First-principles data

Formula; Case; Method; Remark; Result
Si (Fd-3m) with Be on 0.781% of the Si sites (3.9×10²⁰ cm⁻³); periodic array of neutral dopants, at the undoped r2SCAN lattice, no spin-orbit coupling; LAK on r2SCAN geometries; not checked against measurements; "depth of E_F below the valence-band edge for rigid undoped-host bands with the same hole count 0.254 eV; DOS(E_F) of the pristine host under equivalent rigid-band hole doping 4.8e+21 per eV per cm³"
CdTe (F-43m) with N on 1.56% of the Te sites (2.3×10²⁰ cm⁻³); periodic array of neutral dopants, at the undoped r2SCAN+rVV10 lattice, no spin-orbit coupling; r²SCAN; not checked against measurements; "depth of the Fermi level below the VBM 0.074 eV; ε_c − ε_F 1.162 eV"